Calculated properties

According to r2SCAN, Pd7AuAs2 in I4/mmm has an As 4p orbital occupancy per atom of 3.4 and a band center ε_4p − E_F of occupied As states of -5.18 eV.
According to r2SCAN, Bi1 Cu1 Pd14 in Amm2 has a Bi 6p orbital occupancy per atom of 3.0 and a band center ε_6p − E_F of occupied Bi states of -4.80 eV.
According to r²SCAN+rVV10, Na2 Sc2 Te6 Th1 in C2/m has a Sc 3d orbital occupancy per atom of 1.6, a scandium 3d band centre (filled states only, valence band top at zero) of -1.90 eV, a Th 6d orbital occupancy per atom of 2.4, a Th 5f orbital occupancy per atom of 0.6, a thorium 5f band centre (filled states only, valence band top at zero) of -1.13 eV and a Te 5s orbital occupancy per atom of 1.8.
At the r2SCAN level, Ba2YBiO6 in C2/m shows a Ba 5p orbital occupancy per atom of 5.9, a barium 5p band centre (filled states only, valence band top at zero) of -10.46 eV, an Y 4d orbital occupancy per atom of 1.3, an yttrium 4d band centre (filled states only, valence band top at zero) of -2.05 eV, a Bi 6s orbital occupancy per atom of 0.9 and a bismuth 6s band centre (filled states only, valence band top at zero) of -8.10 eV.
At the r²SCAN+rVV10 level, Br6 Ga1 In3 Na2 in C2/m shows a Br 4p orbital occupancy per atom of 5.5 and a bromine 4p band centre (filled states only, valence band top at zero) of -2.96 eV.
At the r2SCAN level, CsAlF4·2H2O in C2/c shows a Cs 5p orbital occupancy per atom of 6.0, a cesium 5p band centre (filled states only, valence band top at zero) of -4.36 eV, an Al 3p orbital occupancy per atom of 0.6, an aluminum 3p band centre (filled states only, valence band top at zero) of -3.38 eV, an O 2p orbital occupancy per atom of 5.1 and an oxygen 2p band centre (filled states only, valence band top at zero) of -3.04 eV.
At the r2SCAN level, LaPt2Al2 in P4/nmm shows an Al 3p orbital occupancy per atom of 2.1 and a band center ε_3p − E_F of occupied Al states of -3.25 eV.
At the r2SCAN level, Mn1 Pt6 Zn5 in Cmmm shows a Mn 3d orbital occupancy per atom of 5.5, a band center ε_3d − E_F of occupied Mn states of -3.22 eV, a Pt 5d orbital occupancy per atom of 9.3, a band center ε_5d − E_F of occupied Pt states of -3.45 eV, a Zn 3d orbital occupancy per atom of 10 and a band center ε_3d − E_F of occupied Zn states of -7.43 eV.
At the r2SCAN level, Al3 Ge1 Pt4 Y2 in P-4m2 shows a Ge 4s orbital occupancy per atom of 1.3, a band center ε_4s − E_F of occupied Ge states of -9.54 eV, a Ge 4p orbital occupancy per atom of 2.9 and a band center ε_4p − E_F of occupied Ge states of -4.06 eV.
At the r2SCAN level, SmRh2Sn4 in Pnma shows a Sm 5d orbital occupancy per atom of 2.4, a band center ε_5d − E_F of occupied Sm states of -2.88 eV, a Rh 4d orbital occupancy per atom of 8.5, a band center ε_4d − E_F of occupied Rh states of -2.80 eV, a Sn 5s orbital occupancy per atom of 1.4 and a band center ε_5s − E_F of occupied Sn states of -7.90 eV.
According to r2SCAN, Ni2 Sc2 Si3 in Cmcm has a Sc 3d orbital occupancy per atom of 2.0, a band center ε_3d − E_F of occupied Sc states of -2.38 eV, a Ni 3d orbital occupancy per atom of 8.9, a band center ε_3d − E_F of occupied Ni states of -2.43 eV, a Si 3p orbital occupancy per atom of 3.1 and a band center ε_3p − E_F of occupied Si states of -3.77 eV.
At the r2SCAN level, In2 Sc2 Zn15 in R-3m shows a Sc 3d orbital occupancy per atom of 2.3, a band center ε_3d − E_F of occupied Sc states of -1.77 eV, a Zn 3d orbital occupancy per atom of 10, a band center ε_3d − E_F of occupied Zn states of -8.05 eV, an In 5s orbital occupancy per atom of 1.4 and a band center ε_5s − E_F of occupied In states of -6.59 eV.
According to r²SCAN+rVV10, Ba1 Br9 Cs3 Pb2 in P-3m1 has a Pb 6p orbital occupancy per atom of 1.4, a Br 4p orbital occupancy per atom of 5.6 and a bromine 4p band centre (filled states only, valence band top at zero) of -1.77 eV.
At the r²SCAN+rVV10 level, As1 Bi1 Cu2 Rb4 in Amm2 shows a Rb 4p orbital occupancy per atom of 6.0, a rubidium 4p band centre (filled states only, valence band top at zero) of -12.31 eV, a Cu 3d orbital occupancy per atom of 9.8, a copper 3d band centre (filled states only, valence band top at zero) of -2.00 eV, a Bi 6s orbital occupancy per atom of 1.8 and a bismuth 6s band centre (filled states only, valence band top at zero) of -9.86 eV.
At the r²SCAN+U level, trititanium pentaoxide in P1 shows a Ti 3d orbital occupancy per atom of 2.0, a titanium 3d band centre (filled states only, valence band top at zero) of -4.51 eV, an O 2p orbital occupancy per atom of 5.0 and an oxygen 2p band centre (filled states only, valence band top at zero) of -5.41 eV.
At the r²SCAN+rVV10 level, CoIrTe4 in P2/m shows a Te 5p orbital occupancy per atom of 4.1 and a band center ε_5p − E_F of occupied Te states of -3.41 eV.